Calculated properties

crystal & method & remark & Schottky barrier to the conduction band [eV] & Schottky barrier to the valence band [eV] \\
\hline
β-Ga2O3(001) covered by ZrZn2 & r²SCAN with HSE06 band edges & this method failed its lab check & 0.01 & 4.17 \\